DFT results

Calculations on a freestanding sheet of HfSSe (space group No. 8) (1 monolayer) with PBE0@PBE yield an ionisation energy of 6.5 eV.